DFT results

SnGe5 (P21/m), (010) surface, 8.2 Å film, hydrogen-capped
functional: rev-vdW-DF2
IP: 4.6 eV

gallium aluminum arsenide (Ga2AlAs3) (Cc), (010) slab, t_film = 6.9 Å
functional: r2SCAN
IP: 5.4 eV

Cd3Mg2S4Se (100) surface (Imm2), t_film = 8.2 Å
functional: HSE03
IP: 6.6 eV

Ti2HfSiO8 (010) surface (Imm2), t_film = 9.7 Å
functional: r2SCAN
IP: 7.2 eV

mercury zinc telluride (Hg3Zn2Te5) (C2), (100) slab, t_film = 20.0 Å
functional: PBEsol
IP: 5.2 eV

lead iodide (PbI2), 2D sheet
functional: PBEsol
IP: 6.3 eV

CuGePSe (11-20) surface (R3m), t_film = 13.4 Å
functional: HSE06
IP: 5.1 eV

indium titanium fluoride (InTiF5) (Imm2), (010) slab, t_film = 8.9 Å
functional: HSE12
IP: 7.5 eV

InSiTe3 (P-31m), 2D sheet, number of layers: 2
functional: PBEsol+D3
IP: 5.2 eV

SiGe (P4122), (001) surface, 4.2 Å film, hydrogen-capped
functional: optB86b-vdW
IP: 5.6 eV

imiterite (Ag2HgS2) (P21/c), (010) surface, 3.9 Å film
functional: PBEsol+D3(BJ)
IP: 5.1 eV

lead tin selenide (Pb3SnSe4) (P4/mmm), (110) slab, t_film = 12.1 Å
functional: HSE06
IP: 4.5 eV

yttrium silver sulfide (YAgS2) (C2/m), (110) slab, t_film = 11.5 Å
functional: HSE06
IP: 6.0 eV

Sc2AsSb (11-20) surface (R-3m), t_film = 3.9 Å
functional: HSE06
IP: 5.0 eV

Ga2SSeTe (010) surface (Cm), t_film = 7.8 Å
functional: HSE06
IP: 6.2 eV

InGa3PAs3 (R3m), (11-20) surface, 6.1 Å film
functional: HSE06
IP: 5.5 eV

platinum sulfide (PtS2) (Pbca), 2D sheet, number of layers: 3
functional: LDA
IP: 5.6 eV

Ca2AuO2Br (R-3m), (11-20) surface, 3.8 Å film
functional: r2SCAN
IP: 4.5 eV

hexagonal CrSi2 (0001) surface, t_film = 12.6 Å
functional: HSE06
IP: 4.2 eV

MgCd2Zn2Se5 (R3m), (11-20) surface, 8.3 Å film
functional: r2SCAN
IP: 6.1 eV

ZnMoF6 (C2/m), sheet, 1 layer
functional: r2SCAN+rVV10
IP: 6.6 eV

tetragonal zircon VBiO4 (100) surface (I41/amd), t_film = 7.3 Å
functional: rev-vdW-DF2
IP: 7.6 eV

Ta2WMoO11 (R3m), sheet, 2 layers
functional: rVV10
remark: doubtful
IP: 9.0 eV

cobalt tin fluoride (CoSnF6) (R-3), (10-10) slab, t_film = 7.6 Å
functional: r2SCAN
IP: 6.6 eV

hafnium zirconium tin sulfide (HfZrSn2S8), (100)-oriented film, ≈12-Å-thick layer
functional: HSE06
IP: 6.6 eV

rhombohedral NdOF (0001) surface, t_film = 19.5 Å
functional: PBEsol
remark: doubtful: the run may have ended in a false, metastable or unconverged electronic or spin state
IP: 4.0 eV

ZrTeS4 (P2/m), 2D sheet, number of layers: 4
functional: HISS+SOC
IP: 6.4 eV

Zn6Se5Te (10-10) surface (P31m), t_film = 18.1 Å
functional: LDA
IP: 5.7 eV

titanium tin platinum selenide (Ti2SnPtSe8) (C2/m), 2D sheet, number of layers: 2
functional: rev-vdW-DF2
IP: 5.5 eV

AlGa3PSb3, (11-20)-oriented film, ca. 8 Å thick, in the ordered crystal's own setting, outermost Sb sites occupied by As
functional: HSE06
IP: 5.5 eV

K2Mg2Si2O7 (P-31m), (10-10) surface, 4.4 Å film
functional: PBEsol
IP: 4.2 eV

potassium manganese hydride (K2MnH6) (Fm-3m), (110) slab, t_film = 5.7 Å
functional: PBEsol
IP: 5.3 eV